r²SCAN + T-matrix and Boltzmann transport predicts that an Al_C center in 3C-silicon carbide (Q = +3 e, N_unpaired = 2, Al shifted off the lattice site (quasi-interstitial with adjacent vacancy), free-carrier scattering omitted, N_defect = 1 x 10^20 cm^-3) (remark: this method missed its lab check on dopants that give free carriers; the defect's scattering is probably a little low; leaves out scattering by the defect's spin or reorientation) has a mean defect scattering rate of 2 THz phonons of 1.0 ns⁻¹, a mean defect scattering rate of 3 THz phonons of 7.6 ns⁻¹, a mean defect scattering rate of 4 THz phonons of 54 ns⁻¹, a mean defect scattering rate of 6 THz phonons of 300 ns⁻¹, a mean defect scattering rate of 8 THz phonons of 210 ns⁻¹ and a mean defect scattering rate of 12 THz phonons of 180 ns⁻¹. HSE06 (partly with r²SCAN force constants) + T-matrix and Boltzmann transport gives Sb on Ga's site in ZnInGaO4 in R3m (ordered model, charge +2, no free-carrier scattering, 1e20 defects/cm³) (remark: the same calculation in r2SCAN missed its lab check on dopants that give free carriers; the defect's scattering is probably a little low; the real, disordered material conducts heat much less well) a mean defect scattering rate of 0.5 THz phonons of 0.012 ns⁻¹, a mean defect scattering rate of 1 THz phonons of 0.18 ns⁻¹, a mean defect scattering rate of 1.5 THz phonons of 0.98 ns⁻¹, a mean defect scattering rate of 2 THz phonons of 3.3 ns⁻¹, a mean defect scattering rate of 3 THz phonons of 31 ns⁻¹ and a mean defect scattering rate of 4 THz phonons of 48 ns⁻¹. r²SCAN + T-matrix and Boltzmann transport predicts that an As_Al center in corundum (alumina) (net charge +2 per defect, number density 1 x 10^20/cm^3, scattering by free charge carriers excluded) (remark: this method missed its lab check on dopants that give free carriers; the defect's scattering is probably a little low) has a mean defect scattering rate of 2 THz phonons of 0.36 ns⁻¹, a mean defect scattering rate of 3 THz phonons of 2.3 ns⁻¹, a mean defect scattering rate of 4 THz phonons of 10 ns⁻¹, a mean defect scattering rate of 6 THz phonons of 150 ns⁻¹, a mean defect scattering rate of 8 THz phonons of 120 ns⁻¹ and a mean defect scattering rate of 12 THz phonons of 130 ns⁻¹. PBEsol (partly with r²SCAN force constants) + T-matrix and Boltzmann transport predicts that a Zr_C center in cubic diamond (carbon) (with 1 × 10²⁰ cm⁻³ of charge-neutral defects) (remark: the same calculation in r2SCAN missed its lab check; from a small supercell, whose images affect the defect strongly) has a mean defect scattering rate of 4 THz phonons of 6.3 ns⁻¹, a mean defect scattering rate of 6 THz phonons of 320 ns⁻¹, a mean defect scattering rate of 8 THz phonons of 370 ns⁻¹, a mean defect scattering rate of 12 THz phonons of 85 ns⁻¹, a mean defect scattering rate of 16 THz phonons of 160 ns⁻¹ and a mean defect scattering rate of 24 THz phonons of 150 ns⁻¹. HSE06 (partly with r²SCAN force constants) + T-matrix and Boltzmann transport predicts that F on As's site in zinc-blende GaAs in F-43m (neutral, F relaxed off the site, like an interstitial beside a vacancy, 1e20 defects/cm³) (remark: the same calculation in r2SCAN missed its lab check) has a mean defect scattering rate of 0.5 THz phonons of 0.11 ns⁻¹, a mean defect scattering rate of 1 THz phonons of 2.2 ns⁻¹, a mean defect scattering rate of 1.5 THz phonons of 26 ns⁻¹, a mean defect scattering rate of 2 THz phonons of 61 ns⁻¹, a mean defect scattering rate of 3 THz phonons of 82 ns⁻¹ and a mean defect scattering rate of 4 THz phonons of 130 ns⁻¹. PBEsol (partly with r²SCAN force constants) + T-matrix and Boltzmann transport gives C on Zn's site in wurtzite ZnO in P63mc (charge +2, C relaxed off the site, no free-carrier scattering, 1e20 defects/cm³) (remark: the same calculation in r2SCAN missed its lab check on dopants that give free carriers; the defect's scattering is probably a little low; rough, as an atom is too loosely held to be harmonic) a mean defect scattering rate of 1.5 THz phonons of 170 ns⁻¹, a mean defect scattering rate of 2 THz phonons of 100 ns⁻¹, a mean defect scattering rate of 3 THz phonons of 110 ns⁻¹ and a mean defect scattering rate of 4 THz phonons of 110 ns⁻¹. PBEsol (partly with r²SCAN force constants) + T-matrix and Boltzmann transport predicts that a Be_Ga center in beta-gallium oxide in C2/m, no. 12 (tetrahedral Ga position, defect charge -1, defect conc. 1E20/cm³, carrier–phonon scattering omitted) (remark: the same calculation in r2SCAN missed its lab check on dopants that give free carriers; the defect's scattering is probably a little low; the change in the bonds probably reaches beyond the atoms calculated; the longest shear waves are probably too slow) has a mean defect scattering rate of 1 THz phonons of 0.11 ns⁻¹. HSE06 (partly with r²SCAN force constants) + T-matrix and Boltzmann transport predicts that vanadium at the Mg position in magnesium oxide (defect conc. 1E20/cm³, zero charge, 3 unpaired e⁻) (remark: the same calculation in r2SCAN missed its lab check; leaves out scattering by the defect's spin or reorientation) has a mean defect scattering rate of 2 THz phonons of 0.19 ns⁻¹, a mean defect scattering rate of 3 THz phonons of 0.87 ns⁻¹, a mean defect scattering rate of 4 THz phonons of 2.6 ns⁻¹, a mean defect scattering rate of 6 THz phonons of 15 ns⁻¹, a mean defect scattering rate of 8 THz phonons of 42 ns⁻¹ and a mean defect scattering rate of 12 THz phonons of 46 ns⁻¹.